At the r2SCAN meta-GGA level, Ti3PtN (Pm-3m) shows an enthalpy of formation of -1.3 eV/atom.
At the r2SCAN meta-GGA level, Cs2LaMg3F12 (R-3m) shows an enthalpy of formation of -3.5 eV/atom.
According to r2SCAN meta-GGA, K2BaZn3F12 (R-3m) has an enthalpy of formation of -2.7 eV/atom.
At the r²SCAN+rVV10 level, Cu6NbWTe8 (P-4m2) shows an enthalpy of formation of -0.2 eV/atom.